Simulation summary

(100)-oriented Al<sub>2</sub>As<sub>2</sub>GaN surface (space group Imm2), slab thickness = 5.7 Å | r²SCAN+D3(BJ) (remark: doubtful: it includes the strain energy of another functional's geometry) | γ<sub>surf</sub>: 0.98 J/m2